Simulation summary

r²SCAN+rVV10//rev-vdW-DF2 gives the reaction Cu(dmap)* → Cu* + dmap* on Cu(111) (dmap: 1-dimethylamino-2-propoxide) (remark: this method puts whole depositions too far uphill) a reaction energy (each species adsorbed separately) of 0.29 eV.